Computed values

With r2SCAN+rVV10, we obtain for Y3GaO in Pnma a D$_{calc}$ of 5.62 g/cm^3, a signed distance to the hull of all other phases (positive above) of 48 meV atom⁻¹, a crystal binding energy relative to isolated atoms of 5.37 eV atom⁻¹ and a DOS at the Fermi level of 0.63 per eV per atom.
With r2SCAN meta-GGA, we obtain for a dilute Rh solute in Sc2Zr3N4 in P-3m1 an E$_{sol}$(Rh) of 1.08 eV, a solution energy of Rh referenced to its chemical potential at saturation of 2.75 eV and a V(cell with one Rh solute) − V(pristine cell) of -7.2 Å3.